DFT results

Calculations on trigonal CdBr2 (cadmium bromide) in No. 164 with the Bethe-Salpeter equation (on r2SCAN's bands) yield a BSE binding energy of the lowest singlet exciton of 0.469 eV, an energy offset ΔE of the lowest optically bright exciton from the lowest singlet state of 328 meV, an energy of the first non-dark singlet exciton relative to the lowest singlet of 328 meV and an energy of the lowest singlet exciton relative to the lowest triplet of 146.8 meV. Calculations on cubic V3Re in No. 225 with DFT (r2SCAN) yield a volume of 13.4 A^3/atom. With DFT-PBE, we obtain for tetragonal DyAu8In in No. 83 (remark: 4f moments left out) a net magnetic moment μ of 0.00 μB/atom. With DFT (r2SCAN), we obtain for hexagonal YPt2Sn in No. 194 an E_form of -1.08 eV per atom.